First-principles data

## H2KO3PS (space group Cm, No. 8)
r²SCAN results
CBM effective mass: 0.47 m₀

## Ir4MnTi3 (space group P4/mmm, No. 123)
r²SCAN results
electronic DOS at the Fermi energy: 0.69 per eV per atom

## AlFe2GaRh2Zr2 (space group P-4m2, No. 115)
r²SCAN results
imaginary dielectric function ε_2 (interband only) at 0.5 eV: 47
imaginary dielectric function ε_2 (interband only) at 0.75 eV: 40
imaginary dielectric function ε_2 (interband only) at 1 eV: 32
imaginary dielectric function ε_2 (interband only) at 1.25 eV: 27
imaginary dielectric function ε_2 (interband only) at 1.5 eV: 22
imaginary dielectric function ε_2 (interband only) at 2 eV: 14

## Ba2NpS6Tl3 (space group C2/m, No. 12)
r²SCAN+rVV10 results
mean Bader atomic volume of thallium: 32.5 Å3
mean Bader atomic volume of barium: 27.3 Å3
mean Bader atomic volume of neptunium: 18.4 Å3
mean Bader atomic volume of sulfur: 30.9 Å3

## As4Ba2MnPd3 (space group P-4m2, No. 115)
r²SCAN results
shear modulus G: 36.8 GPa
Young's modulus of elasticity: 95.3 GPa
transverse contraction ratio: 0.29
calculated density: 7.36 g/cm^3
bulk modulus −V(∂P/∂V): 77.3 GPa
universal elastic anisotropy (A_U): 0.36

## Br2C2F4 (space group P2_1/c, No. 14)
r²SCAN+rVV10 results
CBM effective mass: 2.90 m₀

## AuCa3Pt2 (space group P4/mmm, No. 123)
r²SCAN results
imaginary dielectric function ε_2 (interband only) at 0.5 eV: 17
imaginary dielectric function ε_2 (interband only) at 0.75 eV: 14
imaginary dielectric function ε_2 (interband only) at 1 eV: 21
imaginary dielectric function ε_2 (interband only) at 1.25 eV: 37
imaginary dielectric function ε_2 (interband only) at 1.5 eV: 39
imaginary dielectric function ε_2 (interband only) at 2 eV: 12

## Al2Ba3Sn4 (space group C2/m, No. 12)
r²SCAN results
Ba 5p orbital occupancy per atom: 6.0
centroid of the occupied Ba 5p PDOS (E_F = 0): -14.18 eV
Al 3p orbital occupancy per atom: 2.2
centroid of the occupied Al 3p PDOS (E_F = 0): -3.51 eV
Sn 5s orbital occupancy per atom: 1.5
centroid of the occupied Sn 5s PDOS (E_F = 0): -7.35 eV

## GeHfSe3 (space group Pnma, No. 62)
r²SCAN+rVV10 results
atomic volume: 26.0 A^3/atom

## Cs3Re3S4I4 (space group Fm-3m)
r²SCAN+rVV10 results
first-neighbor distance r(Re–S): 2.41 Å
first-neighbor distance r(Re–I): 2.79 Å
first-neighbor distance r(Cs–S): 3.61 Å
first-neighbor distance r(S–I): 3.90 Å

## Ta4VW5 (space group P4/mmm, No. 123)
r²SCAN results
mean Bader atomic volume of tantalum: 14.6 Å3
mean Bader atomic volume of vanadium: 10.6 Å3
mean Bader atomic volume of tungsten: 18.9 Å3

## YMgInSn (space group Pmmm)
r²SCAN results
electric field gradient V_zz at In: -14.2 ×10²¹ V/m²
η of the EFG at In: 0.63
unsigned quadrupole coupling constant (QCC) of In: 266 MHz
highest NQR transition frequency for In: 42.8 MHz
electric field gradient V_zz at Sn: 18.2 ×10²¹ V/m²
η of the EFG at Sn: 0.60

## CsLiCe2S4 (space group Cmcm)
r²SCAN+rVV10 results
electron DOS mass m_de: 1.1 m₀
N_C (300 K): 3e+19 per cm³
CB1–CB2 separation within the CBM spin channel: 0.00 eV
valence-band density-of-states effective mass: 29 m₀
effective density of states in the valence band at 300 K: 3.9e+21 per cm³
splitting between the top valence band and the next same-spin band: 0.00 eV

## In2NpBr6 (space group P21/c)
r²SCAN+rVV10 results
energy above the ground-state hull: 82 meV per atom
cohesive energy of the solid: 3.38 eV per atom
calculated density: 5.14 g/cm^3
formation energy with SOC: -1.252 eV per atom

## AgBa6In (space group I4/mmm, No. 139)
r²SCAN results
magnetization M: 0.00 μ_B/atom

## Br5ClTcTl2 (space group I4mm, No. 107)
r²SCAN+rVV10 results
magnetization M: 0.00 μ_B/atom